Simulation summary

We ran r2SCAN+rVV10 on Cs6ICl5 in P4/mmm and found that its net magnetic moment μ is 0.00 Bohr magnetons per atom.
We ran DFT-r2SCAN on PaMn2 in Fd-3m, No. 227 and found that its net magnetic moment μ is 1.35 Bohr magnetons per atom.
When Zr2TiGeO8 in I-42m, No. 121 is calculated with DFT-r2SCAN, the net magnetic moment μ is 0.00 Bohr magnetons per atom.
When AgAu2In3O6 in C2/m, No. 12 is calculated with r2SCAN+rVV10, the net magnetic moment μ is 0.00 Bohr magnetons per atom.
When Pt3Te8 in R-3, No. 148 is calculated with r2SCAN+rVV10, the net magnetic moment μ is 0.00 Bohr magnetons per atom.
We ran DFT-r2SCAN on NaLiB12C2 in Imma, No. 74 and found that its net magnetic moment μ is 0.00 Bohr magnetons per atom.
We ran r2SCAN+rVV10 on Ba2In2Se5 in Pna2_1, No. 33 and found that its net magnetic moment μ is 0.00 Bohr magnetons per atom.
We ran DFT-r2SCAN on AlP in P6_3cm, No. 185 and found that its net magnetic moment μ is 0.00 Bohr magnetons per atom.
When Na2Ni3O7 in P-1, No. 2 is calculated with DFT-PBEsol, the net magnetic moment μ is 0.00 Bohr magnetons per atom.
When ScTa2C3 in C2/m, No. 12 is calculated with DFT-r2SCAN, the net magnetic moment μ is 0.00 Bohr magnetons per atom.
We ran DFT-PBEsol on Nd3SbTe3 in P2_13, No. 198 (remark: 4f moments left out) and found that its net magnetic moment μ is 0.00 Bohr magnetons per atom.
When LiY11W12O48 in Cm, No. 8 is calculated with r2SCAN+U (remark: the magnetic order is undecided), the net magnetic moment μ is 0.14 Bohr magnetons per atom.
When NdAgTe2 in P-421m is calculated with r2SCAN+rVV10 (remark: 4f moments left out), the net magnetic moment μ is 0.00 Bohr magnetons per atom.
When Sc2SnO5 in Pnnm is calculated with DFT-r2SCAN, the net magnetic moment μ is 0.00 Bohr magnetons per atom.
When Nb4C5 in P4/mmm, No. 123 is calculated with DFT-r2SCAN, the net magnetic moment μ is 0.00 Bohr magnetons per atom.
When Rb2BaTa2O7 in I4/mmm is calculated with DFT-r2SCAN, the net magnetic moment μ is 0.00 Bohr magnetons per atom.
We ran DFT-r2SCAN on KZr5Se6 in P-6m2, No. 187 (remark: the magnetic order is undecided) and found that its net magnetic moment μ is 0.00 Bohr magnetons per atom.
When CsTiTe2 in R-3m, No. 166 is calculated with r2SCAN+rVV10 (remark: the magnetic order is undecided), the net magnetic moment μ is 0.00 Bohr magnetons per atom.
When BiCdO2Br in Amm2, No. 38 is calculated with r2SCAN+D4, the net magnetic moment μ is 0.00 Bohr magnetons per atom.
When BaLa9Al2N8 in P4mm, No. 99 is calculated with DFT-r2SCAN (remark: the magnetic order is undecided), the net magnetic moment μ is 0.03 Bohr magnetons per atom.
We ran DFT-r2SCAN on SrLa2O4 in Cmcm, No. 63 and found that its net magnetic moment μ is 0.00 Bohr magnetons per atom.
When Ti4Sb7Se17 in P-1, No. 2 is calculated with r2SCAN+D4, the net magnetic moment μ is 0.00 Bohr magnetons per atom.
When UZr3C4 in P2/c, No. 13 is calculated with DFT-r2SCAN, the net magnetic moment μ is 0.00 Bohr magnetons per atom.
We ran DFT-HSE06 on LiPb3SiSe4I3 in P6_3, No. 173 and found that its net magnetic moment μ is 0.00 Bohr magnetons per atom.
When ordered Ta0.5Nb0.5Pt2 in C2/m, No. 12 is calculated with DFT-r2SCAN, the net magnetic moment μ is 0.00 Bohr magnetons per atom.
When Ca2TiGeO6 in P2_1/c, No. 14 is calculated with DFT-r2SCAN, the net magnetic moment μ is 0.00 Bohr magnetons per atom.
We ran DFT-HSE06 on ZnScGaO4 in P2/m, No. 10 and found that its net magnetic moment μ is 0.00 Bohr magnetons per atom.
We ran r2SCAN+U on Fe2GaV3O12 in Cmcm, No. 63 and found that its net magnetic moment μ is 0.00 Bohr magnetons per atom.
When Ni2SnSb in P-6m2, No. 187 is calculated with r2SCAN+rVV10, the net magnetic moment μ is 0.00 Bohr magnetons per atom.
We ran DFT-r2SCAN on Ba7LaMnNb15O48 in P1, No. 1 (remark: the magnetic order is undecided) and found that its net magnetic moment μ is 0.04 Bohr magnetons per atom.
We ran r2SCAN+rVV10 on SrLaTe2 in P4/mmm, No. 123 and found that its net magnetic moment μ is 0.00 Bohr magnetons per atom.
When Cr5B6 in Cmmm, No. 65 is calculated with DFT-r2SCAN, the net magnetic moment μ is 0.00 Bohr magnetons per atom.